DFT results

With LAK on r2SCAN geometries, we obtain for a Ga atom (with a share of the trapped electrons; neighbours O at 1.88, 1.88 and 1.93 Å; nearest metal In at 2.64 Å; 2.56 Å from the defect) at interstitial H (charge -1; as a hydroxyl; nearest metals Zn at 2.4 Å, Zn at 2.4 Å, In at 2.5 Å, Ga at 2.6 Å and In at 2.6 Å) in melt-quenched amorphous InGaZnO$_4$ (quench rate 270 K/ps) (remark: such values missed their lab check; a learned potential made the glass; metals trap two of the electrons, and in HSE06 such forms are almost never as stable as charge +1; the sign means little, as η is near 1) a quadrupole coupling C_Q of ⁷¹Ga of 9.2 MHz and a field-gradient asymmetry η of 0.94.
Calculations on a Ga atom (neighbours O at 1.86, 1.89, 1.93, 1.96 and 2.00 Å; nearest metal Ga at 2.86 Å; 3.91 Å from the defect) at interstitial H (charge +1; as a hydroxyl; nearest metals Ga at 2.2 Å, Ga at 2.3 Å, Ga at 2.6 Å, Ga at 2.9 Å and Ga at 2.9 Å) in amorphous Ga2O3 with HSE06 on r2SCAN geometries (remark: such values missed their lab check; a learned potential made the glass; includes a lasting rearrangement of the glass) yield a quadrupole coupling C_Q of ⁷¹Ga of -21.6 MHz and a field-gradient asymmetry η of 0.76.
With HSE06 on r2SCAN geometries, we obtain for a Ga atom (bonded to 4 O at 1.81 to 1.91 Å) in amorphous In-Ga oxide (In:Ga = 1:1) (defect-free, quenched sample 2) (remark: such values missed their lab check; a learned potential made the glass) a quadrupole coupling C_Q of ⁷¹Ga of -20.5 MHz.
With r2SCAN with semicore states, we obtain for a Ga atom (bonded to 5 O at 1.82 to 2.07 Å) in amorphous In-Ga-Zn oxide (In:Ga:Zn = 2:2:1) (defect-free, quenched sample 7) (remark: such values missed their lab check; a learned potential made the glass) a quadrupole coupling C_Q of ⁷¹Ga of -17.7 MHz.
Calculations on a Ga atom (bonded to 4 O; 3.18 Å from the defect) at interstitial H (charge -1; as a hydroxyl; nearest metals Zn at 2.5 Å, Zn at 2.5 Å, Zn at 2.6 Å, Zn at 2.8 Å and Zn at 3.0 Å) in non-crystalline In–Ga–Zn oxide with [In]:[Ga]:[Zn] = 1:3:6 with HSE06 on r2SCAN geometries (remark: such values missed their lab check; a learned potential made the glass; it may ionize in a larger cell; metals trap two of the electrons, and in HSE06 such forms are almost never as stable as charge +1) yield a quadrupole coupling C_Q of ⁷¹Ga of 13.1 MHz.
Calculations on a Ga atom (bonded to 5 O; 3.53 Å from the defect) at interstitial H (charge -1; as a hydroxyl; nearest metals Ga at 2.3 Å, Zn at 2.8 Å, Ga at 3.0 Å, Ga at 3.1 Å and Ga at 3.1 Å) in amorphous ternary oxide containing gallium and zinc in a mole ratio of 5 to 1 with LAK on r2SCAN geometries (remark: such values missed their lab check; a learned potential made the glass; metals trap two of the electrons, and in HSE06 such forms are almost never as stable as charge +1) yield a quadrupole coupling C_Q of ⁷¹Ga of 14.3 MHz.